Computed values

When Y₄CNO₂ [I4/mmm, No. 139] is calculated with rSCAN, the electronic DOS in a window of about ±0.4 eV centered on the Fermi energy is 0.193 states/eV per atom.
When Y₃NiCu₂Al₃ (101̄0) [P6̄2m, No. 189] (6.0 Å thick film) is calculated with r²SCAN, the work function φ is 2.80 eV.